First-principles data

At the DFT (r2SCAN) level, rhombohedral Mo2Cr3Fe in No. 166 shows a formation energy per atom of 0.31 eV atom⁻¹.
At the SevenNet-0 (machine-learned potential) level, rhombohedral Ag8SeF6 in No. 148 shows a formation energy per atom of -0.82 eV atom⁻¹.
According to DFT (PBEsol), tetragonal TiCuAl2 in No. 123 has a formation energy per atom of -0.40 eV atom⁻¹.
At the DFT (PBEsol) level, hexagonal LiAgSe in No. 194 shows a formation energy per atom of -0.55 eV atom⁻¹.
At the DFT (r2SCAN) level, cubic Ga4PN3 in No. 221 shows a formation energy per atom of 0.26 eV atom⁻¹.
According to DFT (r2SCAN), orthorhombic Ca2Pd2Cu in No. 71 has a formation energy per atom of -0.58 eV atom⁻¹.
According to DFT (LDA), tetragonal YNiHgSn2 in No. 119 has a formation energy per atom of -0.18 eV atom⁻¹.
At the DFT (PBEsol) level, hexagonal LaCuSi in No. 194 shows a formation energy per atom of -0.62 eV atom⁻¹.
According to RPA@r2SCAN, rhombohedral zinc cyanamide (ZnCN2) in No. 166 has a formation energy per atom of -0.01 eV atom⁻¹.
According to DFT (PBEsol), Na2AgRhCl6 in R3 has a formation energy per atom of -1.11 eV atom⁻¹.
According to DFT (r2SCAN), Zr2Ir3In2 in R-3m has a formation energy per atom of -0.73 eV atom⁻¹.
At the r2SCAN+SOC level, hexagonal Ba2Al3Si in No. 187 shows a formation energy per atom of -0.35 eV atom⁻¹.